First-principles data

| crystal | space group | system | method | remark | surface energy [J/m2] |
|---|---|---|---|---|---|
| CuPt6Pd | #225 | (211) face | r²SCAN | - | 1.94 |
| SrMgFe2Ti2(PO4)6 | R3 | (11-26) surface | r2SCAN+U | perhaps lowered by a distortion | 0.74 |
| Co6Mn5Ge | #164 | (01-14) face | r²SCAN | - | 2.31 |
| Au4Bi2O5 | #52 | (101) face | r²SCAN | - | 0.43 |
| TaGe | P213 | (110) surface | r²SCAN | - | 1.84 |
| monoclinic disilver carbonate | - | (100) face | r²SCAN | - | 0.34 |
| Hf6ON2 | #162 | (10-10) face | r²SCAN | - | 2.05 |
| Ba3MgTaNbO9 | P3m1 | (11-20) surface | r²SCAN | - | 1.23 |
| lithium strontium orthosilicate (Li2SrSiO4) | #152 | (0001) face | r²SCAN | - | 1.19 |
| Fe8Zn | I4/mmm | (001) surface | r²SCAN | - | 2.24 |
| Ba2SrAs2O8 | #166 | (10-11) face | r²SCAN | - | 0.63 |
| cubic perovskite caesium magnesium fluoride | - | (110) face | r²SCAN | - | 0.45 |
| Gd2SrO4 | #62 | (100) face | r2SCAN+rVV10 | - | 1.27 |
| chalcopyrite SnBeAs2 | - | (116) face | r²SCAN | - | 0.90 |
| BaRh2Si9 | C2/c | (021) surface | r²SCAN | - | 1.20 |
| Bi4Sb3Te | #6 | (10-1) face | RPBE | - | 0.15 |
| In5Se | C2/m | (20-1) surface | r²SCAN | - | 0.31 |
| CoSc3 | #63 | (010) face, non-spin-polarized | r²SCAN | - | 1.00 |
| LiSbO3 | Pnna | (010) surface | r²SCAN | - | 1.32 |
| InNb6Ta | #200 | (100) face | r²SCAN | - | 2.31 |
| OsTcV2 | #225 | (211) face | r²SCAN | - | 3.26 |
| FeTaSi | #62 | (112) face | r²SCAN | - | 2.40 |
| Sn2BeMgP4 | #82 | (101) face | r2SCAN+rVV10 | - | 0.92 |
| CuPt3Y2 | #166 | (01-12) face | r²SCAN | - | 1.54 |
| SnAg16Ge7O24 | #1 | (111) face | r²SCAN | - | 0.69 |
| NiMn2 | #139 | (001) face | r²SCAN | - | 1.47 |
| GaInAg2Te2Se2 | #5 | (101) face | r2SCAN+rVV10 | - | 0.42 |
| Mg4NiO4(OH)2 | P-3 | (0001) surface | r2SCAN+U+rVV10 | - | 0.26 |
| hexagonal GaYO3 | #185 | (11-20) face | r²SCAN | - | 0.89 |
| indium trichloride (InCl3) | #63 | (001) face | r²SCAN | - | 0.20 |
| Ag2C3Se3 | #2 | (100) face | r²SCAN | perhaps lowered by a distortion | 0.21 |
| Ir3HfMg2 | #65 | (110) face | r²SCAN | - | 2.33 |